[PET-MAD-S 1.6 (machine-learned potential)] monoclinic YSc₂Al₃N₆ (P2/m, monoclinic) (remark: doubtful: the cell and its end members may not have kept one structure): ΔH_mix relative to YSc₅N₆ (P2/m) and YAl₅N₆ (P2/m) = 154.3 meV per atom